## Tl₄ZnCs (Cmcm)
DFT (r2SCAN) results
calculated band gap: 0.00 eV

## Tl4Mo5O17 (P-1)
hybrid DFT (HSE06) results
calculated band gap: 3.26 eV

## AuRbS₃ (C2/c)
G0W0 with spin-orbit coupling results
calculated band gap: 3.30 eV

## Sr2BeO3 (C2/c)
hybrid DFT (HSE06) results
calculated band gap: 5.20 eV